Task: estimate the r2SCAN+rVV10 with HSE06 band edges result for an O-on-F substitution (OF) in AsSF [No. 11] (in the growth regime where the defect forms most readily) (remark: further charges may be stable).
Answer: formation energy in the 0 charge state with the Fermi level at the valence band maximum 1.02 eV and formation energy in the -1 charge state with the Fermi level at the valence band maximum 2.28 eV

Task: estimate the DFT-r2SCAN result for the (001) surface of WMnB [Pnma] (ending in Mn over B).
Answer: vacuum work function 4.09 eV